First-principles data

crystal, space group, case, method, remark, result
adsorbed CoH(PF3)2 on Si-terminated CoSi2(111), -, -, RPBE//rev-vdW-DF2, the same calculation in rev-vdW-DF2 missed its lab check, "E_f (vs. Co(s), HF(g), PH3(g), H2(g)) -3.40 eV"
reaction of Al(CH3)2Cl with SiH4 to form Al(SiH3)(CH3)2 and HCl in the gas phase, -, -, ωB97X-D3(BJ), -, distance between the Al and Cl atoms of the reacting bond in the first reactant 2.11 Å; Mayer bond order in reactant 1 of the Al–Cl bond involved in the reaction 1.14; Hirshfeld atomic charge on aluminum in reactant 1 0.58 e; r(H-Si) for the reacting bond of reactant 2 1.48 Å; Mayer bond order of the second reactant's reacting hydrogen–silicon bond 0.96
adsorbed NH3 on W(110), -, -, optB88-vdW//rev-vdW-DF2, the same calculation in rev-vdW-DF2 missed its lab check on binding energies, Gibbs adsorption energy within the harmonic approximation at 200 °C and 10 Pa -0.07 eV; Gibbs adsorption energy within the harmonic approximation at 300 °C and 10 Pa 0.15 eV; Gibbs adsorption energy within the harmonic approximation at 400 °C and 10 Pa 0.37 eV
a Ge dangling bond (backed by two Si and one Ge) near the interface of SiO2 on relaxed Si0.5Ge0.5(001), -, 1.4 Å into the Si0.5Ge0.5 from interface 1, TASK, one site in one model; shallow levels aren't counted, "stable charge state q at EF = EV (Si0.5Ge0.5) 0.00 e; favored charge state under n-type-limit conditions, EF = EC of Si0.5Ge0.5 -1 e"
otherwise H-saturated Si(110) surface, -, "band of the Si-H stretch of SiH3 bonded to Ge (2 modes per cell) at the reacting site after the step SiH4(g) → SiH3* + H* (at two bonded surface atoms (bare Ge and bare Ge)), 1.3 nm² cell", r2SCAN+rVV10, the product may have lower forms, position of the band's lowest-lying mode in the harmonic approximation 2197 cm-1; ν̃_harm of the band's highest-wavenumber component 2214 cm-1; ν̃_harm (E ⊥ surface) 2197 cm-1; harmonic vibrational wavenumber for polarisation in the surface plane 2213 cm-1
SiCl2N(C(CH3)(NCH3))(CH3)* → SiClN(C(CH3)(NCH3))(CH3)* + Cl* on the Co/Si-terminated CoSi(100) surface, -, -, RPBE//rev-vdW-DF2, not checked against measurements, reaction energy with each species adsorbed separately 0.46 eV
(0001)-oriented β-Si3N4 with a mixed surface termination of F (6.0 per nm²) and NH (6.0 per nm²), -, "reaction Si* + F* + SiCl4(g) → SiCl* + SiFCl3(g) at a top Si atom (originally bonded to 3 N and 1 F), 1.50 nm² cell", RPBE//r2SCAN+rVV10, not checked against measurements, reaction energy of ligand uptake 0.24 eV
one added water molecule (whole or as two hydroxyls) in amorphous In-Ga oxide (In:Ga = 1:1), -, "at a site beside a void where it rests at charge 0 as two hydroxyls, with O bonded to In at 2.16 Å, In at 2.31 Å, In at 2.50 Å, and O bonded to Ga at 1.95 Å, In at 2.35 Å, In at 2.38 Å", DFT (r2SCAN), "a learned potential made the glass; not checked against measurements, and a related check on crystals missed; one site in one model", total energy of the two-hydroxyl configuration minus that of the molecular configuration -0.51 eV
freestanding (100)-oriented tetragonal ZrO2 (P42/nmc) thin film with a thickness of 8 cation layers, -, "indexed on a 3.6 × 3.6 × 5.2 Å cell, with 2 × (O replaced by 2 F) on each face per 37 Å² cell", r2SCAN+rVV10, not checked against measurements, "specific surface energy (mean of both faces, relative to the crystal and free HF and H2O at 0 K) -0.31 J/m^2; E − E_ref (ref.: bulk monoclinic P21/c with isolated HF and H2O at 0 K) -30.0 meV per cation; parent bulk phase energy with the monoclinic (P21/c) bulk set to zero 60.9 meV per cation; magnitude of the vacuum-level offset between the two faces 0.00 eV"
"surface reaction CH3CH_ads → CH3_ads + CH_ads on NbSi2(10-12), Si termination", -, -, rev-vdW-DF2, not checked against measurements, reaction energy with each species adsorbed separately -0.45 eV
Zr5CuBi3, P63/mcm, r2SCAN structure, r2SCAN+SOC + Boltzmann transport with a constant mean free path, the same calculation in r2SCAN missed its lab check; so anisotropic that a polycrystal's value can lie far from the mean, "ordinary Hall coefficient R0 at 295 K in a weak field parallel to a (negative for electron-like carriers) 2.79 ×10⁻¹⁰ m³/C; low-field ordinary Hall coeff. (295 K, B ∥ c, n-type negative) -9.59 ×10⁻¹⁰ m³/C; directionally averaged low-field Hall coefficient R0 at T = 295 K -1.34 ×10⁻¹⁰ m³/C"
amorphous Ga2O3, -, "O atom (bonded to 3 Ga; 2.62 Å from the defect) at an O vacancy (charge +2; the missing O was bonded to 3 Ga; nearest metals Ga at 1.9 Å, Ga at 2.1 Å, Ga at 2.3 Å, Ga at 3.0 Å and Ga at 3.1 Å)", DFT (r2SCAN), such values missed their lab check; a learned potential made the glass; includes a lasting rearrangement of the glass, ¹⁷O QCC (C_Q) 5.83 MHz; asymmetry ηQ of the quadrupole coupling tensor 0.54
gas-phase dissociative electron attachment e⁻ + V(O)Me → VMe + O⁻, -, -, ωB97M-V//ωB97X-D3(BJ), "not checked against measurements; unsure, as CCSD(T) disagrees", "Eth (thermochemical, 0 K) 4.77 eV"
single Sb atom on freestanding h-BN monolayer with a 21.8° tilt grain boundary of pentagon-heptagon (5-7) pairs containing B-B bonds, -, where it lands from below, r2SCAN+rVV10, -, Bader charge on the Sb atom 0.10 e; atomic moment of antimony by Hirshfeld analysis 0.86 μ_B; net spin magnetization 1 μ_B; d_min(Sb–B) 2.27 Å
"(benzene)(1,3-cyclohexadiene)ruthenium adsorbed on Ru(0001), with a full layer of H in fcc hollows", -, "coverage 0.99 per nm², intact", rev-vdW-DF2, not checked against measurements, "electronic adsorption energy ΔE_ads, exothermic negative -0.60 eV"
"4H-SiC(0001), with one H on each top Si atom, after adsorbing 12.2 H per nm²", -, 0.98 nm² cell, r2SCAN+rVV10, "a rebuilt layer, which a real surface needn't reach; on the hexagonally stacked one of this polytype's two terraces", back-bond scission count per cell 9
zinc-blende GaAs, "F-43m, #216", "cadmium incorporated on the gallium sublattice, charge -1, no free-carrier scattering, 1e20 defects/cm³", r2SCAN + T-matrix and Boltzmann transport, this method missed its lab check on dopants that give free carriers; the defect's scattering is probably a little low, lattice thermal conductivity κL at 300 K for a boundary mean free path of 20 nm 5.73 W/(m·K); lattice thermal conductivity κL at 300 K for a boundary mean free path of 100 nm 11.2 W/(m·K); lattice thermal conductivity κL at 300 K for a boundary mean free path of 1000 nm 19.1 W/(m·K)
the reaction Rh(EtCp)* + H* → Rh* + EtCpH* on Rh(111), -, EtCpH: 1-ethylcyclopentadiene, harmonic transition-state theory on rev-vdW-DF2, "this method missed its lab check on barriers; the saddle is only one stage's, and another may be higher; DFT didn't follow the whole path", "base-10 logarithm of the per-site forward rate constant in s⁻¹ at 200 °C and unit coverages -0.8; base-10 logarithm of the per-site forward rate constant in s⁻¹ at 300 °C and unit coverages 1.6; base-10 logarithm of the per-site forward rate constant in s⁻¹ at 400 °C and unit coverages 3.3; log10(k_rev/s⁻¹) at 300 °C, per site at unit coverages 10.0"
gas-phase dissociative electron attachment e⁻ + PHMe → PH + CH3⁻, -, -, CCSD(T)//ωB97X-D3(BJ), not checked against measurements, "Eth (thermochemical, 0 K) 2.74 eV"
cubic Pt, "Fm-3m, #225", "isolated 2.94 nm thick (111) slab, 13 atomic layers", r2SCAN on rescaled PBEsol geometries, this method missed its lab check on elements' work functions, workfunction ϕ 5.78 eV
am-InGaZnO4, -, "O atom (bonded to 3 In; 3.83 Å from the defect) at an O vacancy (charge +2; the missing O was bonded to 1 In, 1 Ga and 2 Zn; nearest metals Zn at 1.9 Å, Ga at 2.4 Å, Zn at 2.5 Å, In at 2.6 Å and Ga at 3.4 Å)", HSE06 on r2SCAN geometries, such values missed their lab check; a learned potential made the glass; includes a lasting rearrangement of the glass, ¹⁷O QCC (C_Q) 5.20 MHz
C diffusion into the Al-terminated RuAl(100) surface, -, "1.4 C atoms/nm², from its most stable site on the surface to that up to 2.15 Å deep", rev-vdW-DF2 + harmonic transition-state theory, not checked against measurements, common logarithm of the first-order rate constant (s⁻¹) at 200 °C -3.5; common logarithm of the first-order rate constant (s⁻¹) at 300 °C -0.6; common logarithm of the first-order rate constant (s⁻¹) at 400 °C 1.4
clean copper (111) surface, -, "reaction HfCp2Cl2 → Hf(C5H5)2Cl* + Cl* (HfCp2Cl2 = dichlorobis(cyclopentadienyl)hafnium), 0.88 nm² cell", r2SCAN+rVV10, -, QTAIM charge of the reacting Hf atom at the transition state 2.06 e; QTAIM charge of the reacting Cl atom at the transition state -0.63 e
a free-standing (111) film of 5 cation layers cut from monoclinic (P21/c) HfO2, -, with 2 H2O taken up on each face per 49 Å² cell, r2SCAN+rVV10, not checked against measurements, ⟨dM–OH⟩ for 1-coordinate surface OH 2.08 Å; average Bader charge on surface OH species coordinated to 1 metal atom -0.68 e; mean bond distance from surface OH to its 2 neighbouring cations 2.12 Å; mean net Bader charge of OH bridging 2 cations at the surface -0.66 e; ⟨dM–H2O⟩ for 1-coordinate surface H2O 2.19 Å; average Bader charge on surface H2O species coordinated to 1 metal atom 0.01 e
clean molybdenum (110) surface, -, "diethylzinc adsorbed, 1.12 nm² cell", optB88-vdW//r2SCAN+rVV10, not checked against measurements, "adsorption energy for molecular (undissociated) adsorption, negative if favorable -1.68 eV"
adsorbate-free Ag(111), -, "reaction SiMe3(NMe2) → SiMe3* + NMe2* (dissociative adsorption), 1.15 nm² cell", r2SCAN+rVV10, -, d(Si–N) at the TS (bond cleaved) 2.68 Å; lower bound on ν_imag at the transition state 129 cm-1
"aqueous conversion of [MoO2(H3SiO4)2(H2O)2] (distorted octahedral, singlet, ligand bound by 2 O, protonated at O ×6) to [MoO2(H3SiO4)2(H2O)] (trigonal bipyramidal, singlet, ligand bound by 2 O, protonated at O ×6)", -, "balanced by liquid water; ligand, in any protonation state: silicate", r2SCAN-D4/SMD//B3LYP-D4 with no outer waters, not checked against measurements, standard Gibbs free energy change at 25 °C 2.9 kJ mol⁻¹
amorphous In-Ga-Zn oxide (In:Ga:Zn = 1:1:2), -, "O atom (bonded to 1 In, 1 Ga and 2 Zn at 1.86 to 2.26 Å), defect-free, quenched sample 1", DFT (r2SCAN), such values missed their lab check; a learned potential made the glass, ¹⁷O QCC (C_Q) 1.80 MHz; asymmetry ηQ of the quadrupole coupling tensor 0.84
"adsorbed N atom on O-precovered Ir(111), O precoverage 9.7 × 10¹⁴ cm⁻²", -, 1.03 nm² cell, optB88-vdW//rev-vdW-DF2, "the same calculation in rev-vdW-DF2 missed its lab check on clean surfaces; the layer rearranges into a higher form than its reference, and a lower one may exist; the search may have missed a lower arrangement of the layer", "formation energy relative to NH3(g) and H2(g) 2.09 eV; E_ads − E_ads(clean surface), positive if weaker 1.58 eV"
scission of CH2CCHC(CH2)O* into CH2CCHCCH2* and O* on the (011) face of PtSi terminated by Si (axes b < a < c), -, -, harmonic transition-state theory on RPBE//rev-vdW-DF2, -, log10 of the forward rate coefficient in s⁻¹ at 200 °C -4.0; log10 of the forward rate coefficient in s⁻¹ at 300 °C -0.9; log10 of the forward rate coefficient in s⁻¹ at 400 °C 1.3
NiAl(110) (clean surface), -, "O atom (bonded to 2 Al and Ni of the surface) of reacted CO2 (split into O (on Al and Ni) and CO (on Ni)), coverage 1.08 per nm²", r2SCAN on r2SCAN+rVV10 geometries, other products may be lower, "net Bader charge of the oxygen atom in the ground state -1.51 e; Bader charge on O in the core-hole state, including the charge of the hole -0.95 e; Bader electrons gained by the adsorbate upon core-hole creation (overestimates the charge transfer) 0.48"
the gas-phase dissociation PtOBr2 → PtOBr + Br, -, -, CCSD(T)//ωB97X-D3(BJ), "not checked against measurements; includes a large, rough spin-orbit shift; a ground state's spin is unsure", 0 K bond dissociation energy 1.62 eV